## orthorhombic intermetallic La₃IrAu [No. 62]
r2SCAN results
size of the Au NMR quadrupolar coupling CQ: 273 MHz
highest Au NQR frequency: 144 MHz

## rhombohedral intermetallic Ca₃Pd₇Au₂ [No. 166], 197Au Mössbauer spectrum
r2SCAN results
Mössbauer quadrupole splitting of gold: -2.45 mm/s
Vzz at the Au nucleus: -23.1 ×10²¹ V/m²
EFG asymmetry parameter η at the Au site: 0.00

## tetragonal SrLaGaO₄ (strontium lanthanum gallium oxide) [No. 107], substitutional Mg impurity at the Ga site, at the allowed chemical potentials that minimize its formation energy
r²SCAN with HSE06 band edges results
formation energy at the VBM for charge state 0: 1.18 eV

## rhombohedral perovskite LaAlO₃, substitutional F impurity at the O site next to a substitutional Hf impurity at the Al site
HSE06 results
remark: shallow levels aren't counted
highest stable q: 2 e
lowest stable q: 1 e